crystal  symmetry  case  functional  remark  result  observed
Mg3CdTe4  No. 215  Ge_Te center, ordered alloy  r²SCAN+rVV10 with HSE06 band edges  spin-orbit coupling matters here, and is left out; a charge may not be stable; the host's gap may be too narrow  (2+/+) level relative to the valence band maximum 0.71 eV; (2+/+) level's depth below the conduction band minimum 2.04 eV; (+/0) level relative to the valence band maximum 0.73 eV; (+/0) level's depth below the conduction band minimum 2.03 eV  -
Ga7AlAs8  No. 216  Ti_i center, ordered alloy  r²SCAN with HSE06 band edges  a lower state may be missing; spin-orbit coupling matters here, and is left out; less sure for a partly filled d or f shell  (2+/+) level relative to the valence band maximum 0.49 eV; (2+/+) level's depth below the conduction band minimum 1.00 eV  -
MgZnSe2  No. 115  Cr_i center, ordered alloy  r²SCAN+rVV10 with HSE06 band edges  a lower state may be missing; less sure for a partly filled d or f shell; a charge may not be stable; an unsure finite-size correction; the host's gap may be too narrow  (3+/2+) level relative to the valence band maximum 0.05 eV; (3+/2+) level's depth below the conduction band minimum 2.89 eV  -
Pb2ZrTiO6  R3m  interstitial Au  r²SCAN with HSE06 band edges  a lower state may be missing; spin-orbit coupling matters here, and is left out; less sure for a partly filled d or f shell; the host's gap is unsure  (3+/+) level relative to the valence band maximum 1.51 eV; (3+/+) level's depth below the conduction band minimum 2.37 eV; (+/−) level relative to the valence band maximum 2.71 eV; (+/−) level's depth below the conduction band minimum 1.17 eV  -
corundum (aluminium oxide)  -  Te_O center, total spin moment of 0 μB in the +6 charge state and 1 μB in the +5 charge state  HISS  it has rearranged away from the named sites; the same atoms are lower as another defect; an unsure charge correction; this method missed its lab check  (6+/5+) level relative to the valence band maximum 1.99 eV; (6+/5+) level's depth below the conduction band minimum 7.46 eV  -
cubic strontium titanium oxide  -  Re_Ti center  r²SCAN with HSE06 band edges  spin-orbit coupling matters here, and is left out; a charge may not be stable; less sure for a partly filled d or f shell; the host's gap is unsure  (+/0) level relative to the valence band maximum 2.39 eV; (+/0) level's depth below the conduction band minimum 0.94 eV; (0/3−) level relative to the valence band maximum 3.18 eV; (0/3−) level's depth below the conduction band minimum 0.15 eV  -
A-type lanthanum(III) oxide  -  Fe_La center, spin-polarized, total moment 6 μB at charge state +3 and 7 μB at charge state +2, not the lowest-energy structure but a metastable one at charge state +3  DD-r²SCAN  the same atoms are lower as another defect; may be a broken-symmetry spin state; the host itself traps this carrier about as well  (3+/2+) level relative to the valence band maximum 0.94 eV; (3+/2+) level's depth below the conduction band minimum 5.09 eV  -
wurtzite BeO  P63mc  interstitial H, net spin 0 μB at charge +1 and 1 μB at charge 0, in a metastable form at charge +1  DD-r²SCAN  one charge is never the lowest (negative U)  (+/0) level relative to the valence band maximum 6.95 eV; (+/0) level's depth below the conduction band minimum 4.76 eV  -
rhombohedral barium titanium oxide  No. 160  Nb_Ba center  DD-RSH-CAM  less sure for a partly filled d or f shell  (3+/2+) level relative to the valence band maximum 3.02 eV; (3+/2+) level's depth below the conduction band minimum 2.17 eV; (2+/+) level relative to the valence band maximum 3.94 eV; (2+/+) level's depth below the conduction band minimum 1.25 eV  -
HfSiO4 (hafnium orthosilicate)  No. 141  Rh_Si center  DD-RSH-CAM  less sure for a partly filled d or f shell  (2+/+) level relative to the valence band maximum 1.56 eV; (2+/+) level's depth below the conduction band minimum 7.34 eV; (+/0) level relative to the valence band maximum 2.43 eV; (+/0) level's depth below the conduction band minimum 6.47 eV; (0/−) level relative to the valence band maximum 4.10 eV; (0/−) level's depth below the conduction band minimum 4.80 eV  -
diamond-cubic Ge  Fd-3m  Se on Ge's site, in its lowest form at each charge  DFT-HSE06  -  (2+/+) level relative to the valence band maximum 0.25 eV; pressure coefficient of the energy separation from the VBM up to the (+2/+1) level 8 meV/GPa; linear pressure coefficient of E_CBM − ε(+2/+1) 43 meV/GPa  Ge (Fd-3m): defect level above the valence band = 0.22 eV (single crystal, for Se, double donor, singly ionised Se+ level, Fermi level spectroscopy)
rhombohedral perovskite lanthanum aluminum oxide  -  Au_La center  DD-RSH-CAM  spin-orbit coupling matters here, and is left out; less sure for a partly filled d or f shell; r2SCAN misplaces the host's 4f levels; a charge may not be stable; the host's gap may be too wide  (3−/4−) level relative to the valence band maximum 6.25 eV; (3−/4−) level's depth below the conduction band minimum 0.17 eV  -
quartz (silicon dioxide)  No. 154  (O_i–Ge_Si) defect complex, ground-state configuration in each charge state  DFT-HSE06  not checked against measurements  (−/2−) level relative to the valence band maximum 4.27 eV; pressure coefficient of the energy separation from the VBM up to the (-1/-2) level 136 meV/GPa; linear pressure coefficient of E_CBM − ε(-1/-2) -31 meV/GPa  -
magnesium aluminum oxide spinel  -  Zn_i center  r²SCAN with HSE06 band edges  a lower state may be missing; a charge may not be stable; the host's gap may be too narrow  (0/2−) level relative to the valence band maximum 7.01 eV; (0/2−) level's depth below the conduction band minimum 0.18 eV  -
beta-silicon nitride  No. 176  (Mg_Si–C_Si) defect complex, ground-state configuration in each charge state  DD-r²SCAN  not checked against measurements  (−/2−) level relative to the valence band maximum 2.81 eV; pressure coefficient of the energy separation from the VBM up to the (-1/-2) level 2 meV/GPa; linear pressure coefficient of E_CBM − ε(-1/-2) 12 meV/GPa  -
Al7BN8  No. 8  Re_B center, ordered alloy  DD-RSH-CAM  spin-orbit coupling matters here, and is left out; less sure for a partly filled d or f shell; a charge may not be stable; the carriers may be the host's own  (2−/4−) level relative to the valence band maximum 5.82 eV; (2−/4−) level's depth below the conduction band minimum 0.07 eV  -
substitutional CH on the Se site in freestanding single-layer 1T-SnSe2  -  -  DFT-HSE06  the defect holds the carrier little better than the perfect sheet does; such values missed their lab check  (2+/+) level relative to the valence band maximum -0.22 eV; (2+/+) level's depth below the conduction band minimum 1.74 eV; (+2/+1) transition level referenced to vacuum -6.80 eV  -
GaAlSb2  No. 115  Mo_Ga center, ordered alloy  r²SCAN+rVV10 with HSE06 band edges  spin-orbit coupling matters here, and is left out; less sure for a partly filled d or f shell  (+/0) level relative to the valence band maximum 0.65 eV; (+/0) level's depth below the conduction band minimum 0.45 eV  -
interstitial Ni in amorphous Si2N2O  -  averaged over the lowest-energy site in each cell  PBEsol on r²SCAN geometries  not checked against measurements; a learned potential made the glass; the guest binds to a flaw of the glass in some cells; inside a band  (2+/+) level relative to the valence band maximum -0.24 eV  -
Al8SbAs7  No. 216  O_i center, ordered alloy  DFT-HSE06  a lower state may be missing; may be too deep; this method missed its lab check  (−/2−) level relative to the valence band maximum 0.73 eV; (−/2−) level's depth below the conduction band minimum 0.93 eV  -
β-gallia  -  (Fe_Ga–Be_Ga) defect complex, ground-state configuration in each charge state  DD-r²SCAN  not checked against measurements  (0/−) level relative to the valence band maximum 1.67 eV; pressure coefficient of the energy separation from the VBM up to the (0/-1) level 1 meV/GPa; linear pressure coefficient of E_CBM − ε(0/-1) 43 meV/GPa  -
InGaZnO4  P2/m  Si on Ga's site next to interstitial F, with its cations ordered, net spin 2 μB at charge +2 and 1 μB at charge +1  DFT-HSE06  the same atoms are lower as another defect; the pair isn't bound at some charges  (2+/+) level relative to the valence band maximum 0.16 eV; (2+/+) level's depth below the conduction band minimum 2.86 eV  -
InAl3P4  No. 215  Ta_In center, ordered alloy  DFT-HSE06  spin-orbit coupling matters here, and is left out; less sure for a partly filled d or f shell; the host's gap may be too narrow  (2+/+) level relative to the valence band maximum 0.64 eV; (2+/+) level's depth below the conduction band minimum 1.77 eV; (+/0) level relative to the valence band maximum 1.25 eV; (+/0) level's depth below the conduction band minimum 1.15 eV  -
4H-SiC  P63mc  Fe on Si's site, on the hexagonal site of Si, net spin 5 μB at charge -1 and 4 μB at charge -2  DFT-r2SCAN  one charge would lose its carrier to a band; this method missed its lab check  (−/2−) level relative to the valence band maximum 2.63 eV; (−/2−) level's depth below the conduction band minimum -0.02 eV  -
substrate-free 1L 2H-WS2 with one As adatom  -  -  dielectric-dependent range-separated hybrid r²SCAN  such values missed their lab check  (+/0) level relative to the valence band maximum 0.89 eV; (+/0) level's depth below the conduction band minimum 2.04 eV; (+1/0) transition level referenced to vacuum -5.54 eV; (0/−) level relative to the valence band maximum 2.45 eV; (0/−) level's depth below the conduction band minimum 0.48 eV; (0/-1) transition level referenced to vacuum -3.98 eV  -
GaAl3P4  No. 215  Nb_Al center, ordered alloy  DD-RSH-CAM  less sure for a partly filled d or f shell  (2+/+) level relative to the valence band maximum 0.34 eV; (2+/+) level's depth below the conduction band minimum 2.12 eV; (+/0) level relative to the valence band maximum 0.97 eV; (+/0) level's depth below the conduction band minimum 1.49 eV  -
monoclinic hafnium dioxide  No. 14  (Cu_i–S_O) defect complex, ground-state configuration in each charge state  DFT-r2SCAN  not checked against measurements  (2+/+) level relative to the valence band maximum 1.46 eV; pressure coefficient of the energy separation from the VBM up to the (+2/+1) level -25 meV/GPa; linear pressure coefficient of E_CBM − ε(+2/+1) 31 meV/GPa  -
BiSbTe3  No. 10  O_i center, ordered alloy  DD-RSH-CAM  an unsure finite-size correction; a lower state may be missing; spin-orbit coupling matters here, and is left out; a charge may not be stable; this method missed its lab check  (0/2−) level relative to the valence band maximum 0.27 eV; (0/2−) level's depth below the conduction band minimum 0.20 eV  -
ScAl7N8  No. 8  Ba_Al center, ordered alloy, Wyckoff position 2a, coordinated by 4 N at an average distance of 1.91 Å  DD-RSH-CAM  a lower state may be missing; this method missed its lab check  (0/−) level relative to the valence band maximum 2.05 eV; (0/−) level's depth below the conduction band minimum 3.95 eV  -
CdI2-type hafnium disulphide  -  K_i center  DD-RSH-CAM + a hydrogenic model with r²SCAN's band mass  a lower state may be missing; this method missed its lab check  (+/0) level relative to the valence band maximum 2.04 eV; (+/0) level's depth below the conduction band minimum 0.02 eV  -
MgZnO2  No. 26  N_i center, ordered alloy  r²SCAN with HSE06 band edges + a polaron self-interaction correction  a lower state may be missing; a charge may not be stable; the host's gap may be too narrow  (2+/+) level relative to the valence band maximum 0.65 eV; (2+/+) level's depth below the conduction band minimum 3.21 eV  -
zinc-blende cadmium(II) sulfide  No. 216  vanadium at the cadmium position  r²SCAN with HSE06 band edges  less sure for a partly filled d or f shell; a charge may not be stable; this method missed its lab check  (2+/+) level relative to the valence band maximum 0.19 eV; (2+/+) level's depth below the conduction band minimum 1.92 eV  -